Computed values

DFT (PBEsol) gives AlInN3Sc (#156) (+3% [0001] uniaxial strain) a lowest ω_opt(Γ) (< 0 if imaginary) of 117.7 cm^-1.
revPBE predicts that C2NbSi (#115) has a N(E) within ~0.2 eV of EF of 0.668 states/eV per atom and an average Fermi velocity of 3.327 10⁵ m/s.
DFT (PBEsol) gives KO2Y (#166) a compression modulus of 88 GPa.
DFT (PBE) predicts that AlGaP2 (#115) has a hole conductivity effective mass (directional harmonic mean) of 0.270 m₀.